GGA-PBEsol run on VWGe4 (space group C2/m), (100) in-plane biaxial strain of -2.4% finished: atomic volume = 14.1 Å^3/atom
WC run on PbHgTe2 (space group C2/m) finished: DOS within ~0.2 eV of EF = 0.250 states/eV per atom
HSE run on Na2ZnSnSe4 (space group I-42m), at 2 GPa finished: relative change in volume ΔV/V0 = -6.256 %
SevenNet-l3i5 (machine-learned potential) run on TiNbC (space group R3m) finished: atomic volume = 13.8 Å^3/atom
GAM run on Rb3TeO3F3 (space group R3) finished: calculated bandgap = 2.52 eV
LDA run on VPt2S2Se4 (space group P3m1), ferromagnetic finished: DOS within ~0.4 eV of EF = 0.412 states/eV per atom, spin polarisation in the vicinity of the Fermi level = 48.54 %, maximum site-projected spin moment = 1.194 μ_B
ωB97X run on Ni2VPO7 (space group Cm), spins parallel finished: magnetic moment = 0.36 Bohr magnetons per atom
MACE-MPA-0 (machine-learned potential) run on CaO2 (space group I4/mmm) finished: atomic volume = 12.8 Å^3/atom
OFR2 run on MnFe11Ir4 (space group Pm-3m) finished: DOS within ~0.4 eV of EF = 0.813 states/eV per atom, spin polarisation in the vicinity of the Fermi level = 14.09 %, maximum site-projected spin moment = 2.890 μ_B
optPBE-vdW run on Zn2SnSiAs4 (space group I-4) finished: enthalpy of formation = -0.18 eV/atom
LDA run on Ta2CoIrSi2 (space group P-4m2) (remark: doubtful: it includes the strain energy of another functional's geometry) finished: enthalpy of formation = -0.70 eV/atom
r²SCAN run on NaCuIn2Se4 (space group C2) finished: atomic volume = 27.3 Å^3/atom
HSE run on Sr3Pd3Ga2Sn (space group Ima2) finished: DOS within ~0.4 eV of EF = 0.396 states/eV per atom
HSE run on CsRbAg6Se4 (space group Cm) finished: calculated bandgap = 0.92 eV
DD-PBE0 run on Sr4TaNbN2O6 (space group Amm2) finished: calculated bandgap = 1.97 eV
rVV10 run on AmNTe (space group P4/nmm) finished: atomic volume = 21.0 Å^3/atom